DFT results

NiF₃ (space group Pm3̄m), in the TiF₃ lattice by r2SCAN => bulk modulus 29 GPa
Zr3Ga (space group Pm-3m) by PBEsol => elastic constant C44 76.60 GPa, Poisson's ratio (Hill average) 0.279, longitudinal speed of sound in a polycrystal 5.066 km/s, transverse speed of sound in a polycrystal 2.805 km/s, elastic Debye temperature 343.8 K
SnS (space group Pm3̄m) by LDA => density of states within about 0.2 eV of the Fermi level 0.510 states/eV per atom, mean Fermi velocity 6.938 10⁵ m/s
Cu₂CdSiO₂Te₂ (space group C2) by r2SCAN => mean distance from the O site to its 4 nearest neighbours 2.130 Å